First-principles data

| crystal | symmetry | system | theory | remark | result | experimental value |
|---|---|---|---|---|---|---|
| TiV4Si3 | I4/mcm | +3% biaxial strain in the (001) plane, other dimensions held | DFT (PBE) | doubtful: the average over energy may be far from the value at the Fermi level itself, and can even change the other way | density of states within about 0.4 eV of the Fermi level 0.878 states/eV per atom | - |
| Mo3ReS8 | Pmm2, No. 25 | +1.5% uniaxial strain along [100] | PBE+D3(BJ) | - | longest distance from Mo to its first shell of neighbours 2.432 Å; mean transverse strain -0.338 % | - |
| beta-gallium monoselenide | P6_3/mmc, No. 194 | -1.2% biaxial strain in the (0001) plane | PBEsol+D3(BJ) | doubtful | mean electron effective mass 0.11 electron masses | unstrained GaSe (hexagonal, P63/mmc): electron mass = 0.5 m_e (in the basal plane) |
| Hg3In2S6 | P3m1, No. 156 | +3% uniaxial strain along [11-20], other dimensions held | rev-vdW-DF2 | - | mean distance to the nearest neighbour 2.562 Å; shortest distance from S to its first shell of neighbours 2.504 Å; longest distance from S to its first shell of neighbours 2.787 Å | - |
| NiAgCu2In2 | P-6m2, No. 187 | at 1.5 GPa | rSCAN | - | density of states within about 0.2 eV of the Fermi level 0.307 states/eV per atom | - |
| Sn2GeSi | P-4m2 | +1% uniaxial strain along [110] | DFT (r2SCAN) | - | theoretical smallest direct gap 0.207 eV | - |
| β-HgS | F-43m | - | DFT-LDA | - | shear modulus (Hill average) 15.89 GPa; Young's modulus (Hill average) 44.18 GPa; elastic constant C11 77.99 GPa; elastic constant C12 61.49 GPa; elastic constant C44 24.60 GPa; Poisson's ratio (Hill average) 0.390 | C11 = 81.3 GPa (β, 300 K), C12 = 62.2 GPa (β, 300 K), C44 = 26.4 GPa (cubic) |
| Ga8P3As2Sb3 | Pm, No. 6 | -1.2% biaxial strain in the (100) plane | DFT (PBE) | - | energy relative to the unstrained cell 3.134 meV/atom; mean in-plane stress, positive in tension -1.653 GPa | - |